Crystal, Symmetry, Method, Calculated E_gap [eV]
cubic MgScYAl, F-43m, PBEsol, 0.00